Simulation summary

compound	symmetry	theory	result
triclinic FeAl2O4 (iron aluminate)	P1	r2SCAN+U	electron density of states mass 2.3 m_e; effective density of conduction states at 300 K 8.7e+19 per cm³; distance to the next conduction band of its spin 0.10 eV; distance to the conduction bottom of the other spin 0.01 eV; hole mass 7.9 m_e; hole density of states mass 3.6 m_e
orthorhombic Sn2Ca3O7	Cmcm	r2SCAN meta-GGA	electron density of states mass 0.44 m_e; effective density of conduction states at 300 K 7.4e+18 per cm³; distance to the next conduction band 1.47 eV; hole mass 2.9 m_e; hole density of states mass 4.4 m_e; effective density of valence states at 300 K 2.3e+20 per cm³